{"formula": "monoclinic strontium calcium telluride SrCa2Te3", "sg": "C2/m, #12", "case": "chemically ordered, C2/m", "xc": "r2SCAN meta-GGA", "formation energy [eV atom⁻¹]": -2.0}
{"formula": "monoclinic AsS2", "sg": "C2/m, #12", "xc": "PET-OMat-S (machine-learned potential)", "remark": "doubtful: it includes the strain energy of another functional's geometry", "formation energy [eV atom⁻¹]": 0.0}
{"formula": "cubic TaIr2 intermetallic", "sg": "Fd-3m, #227", "xc": "WC", "remark": "doubtful: it includes the strain energy of another functional's geometry", "formation energy [eV atom⁻¹]": -0.2}
{"formula": "Au5Zn", "sg": "P-62m", "xc": "SevenNet-l3i5 (machine-learned potential)", "formation energy [eV atom⁻¹]": -0.1}
{"formula": "orthorhombic Ti2Pd3 intermetallic", "sg": "Cmcm, #63", "xc": "optB88-vdW", "remark": "doubtful: it includes the strain energy of another functional's geometry", "formation energy [eV atom⁻¹]": -0.6}
{"formula": "rhombohedral scandium zirconium nitride Sc3Zr2N4", "sg": "R-3m, #166", "xc": "r2SCAN+SOC", "formation energy [eV atom⁻¹]": -1.9}
{"formula": "ZrNbIr10", "sg": "C2/m", "xc": "SCAN+rVV10", "formation energy [eV atom⁻¹]": -0.5}
{"formula": "Na2LiAsSe4", "sg": "I-4", "xc": "r2SCAN meta-GGA", "formation energy [eV atom⁻¹]": -0.8}
{"formula": "triclinic Sn2Ba7Li2P12O40", "sg": "P-1, #2", "xc": "vdW-DF-cx", "formation energy [eV atom⁻¹]": -2.7}
{"formula": "trigonal Pd3TeSSe4", "sg": "P3m1, #156", "xc": "HSE06 hybrid DFT", "remark": "doubtful: it includes the strain energy of another functional's geometry", "formation energy [eV atom⁻¹]": -0.3}
{"formula": "orthorhombic copper gallium telluride CuGa2Te4", "sg": "Ama2, #40", "xc": "MACE-MPA-0 (machine-learned potential)", "formation energy [eV atom⁻¹]": -0.3}
{"formula": "monoclinic Sc2LuMg3N3O3", "sg": "C2/m, #12", "xc": "AM05", "remark": "doubtful: it includes the strain energy of another functional's geometry", "formation energy [eV atom⁻¹]": -2.3}
{"formula": "tetragonal PbCaSeS", "sg": "P4mm, #99", "xc": "GGA-PBEsol", "formation energy [eV atom⁻¹]": -1.3}
{"formula": "Ti3Nb3Pd2", "sg": "R32", "xc": "DFT-LDA", "remark": "doubtful: it includes the strain energy of another functional's geometry", "formation energy [eV atom⁻¹]": -0.3}
{"formula": "monoclinic BiLa4SbSe2", "sg": "P2/m, #10", "xc": "r2SCAN meta-GGA", "formation energy [eV atom⁻¹]": -1.8}
{"formula": "tetragonal Fe4Rh5Zn intermetallic", "sg": "P4/mmm, #123", "xc": "GGA-PBEsol", "formation energy [eV atom⁻¹]": -0.1}
{"formula": "Zn3Hg2STe4", "sg": "R3m", "xc": "GGA-PBEsol", "formation energy [eV atom⁻¹]": -0.3}
{"formula": "cubic Au2ZnGa3 intermetallic", "sg": "Pn-3m, #224", "xc": "HSE06 hybrid DFT", "remark": "doubtful: it includes the strain energy of another functional's geometry", "formation energy [eV atom⁻¹]": -0.2}
{"formula": "Pt4CoRhCu8", "sg": "P2/m", "xc": "GGA-PBEsol", "formation energy [eV atom⁻¹]": 0.0}
{"formula": "tetragonal scandium silver oxide ScAg2O4", "sg": "I4_1/a, #88", "xc": "r2SCAN meta-GGA", "formation energy [eV atom⁻¹]": -1.4}
{"formula": "trigonal Hf2Ti2Cu3 intermetallic", "sg": "P3m1, #156", "xc": "PET-MAD-S 1.6 (machine-learned potential)", "formation energy [eV atom⁻¹]": -0.1}
{"formula": "hexagonal titanium sulfide TiS2", "sg": "P6_3/mmc, #194", "xc": "r2SCAN+D3(BJ)", "formation energy [eV atom⁻¹]": -1.4, "experiment": "TiS2 (hexagonal, P-3m1): formation enthalpy -407.1 kJ/mol (298 K)"}
{"formula": "C8H21NO4Se", "sg": "P-1", "xc": "SevenNet-l3i5+D3(BJ) (machine-learned potential)", "formation energy [eV atom⁻¹]": -0.3}
{"formula": "orthorhombic SrAuAl intermetallic", "sg": "Pnma, #62", "xc": "r2SCAN meta-GGA", "formation energy [eV atom⁻¹]": -0.7}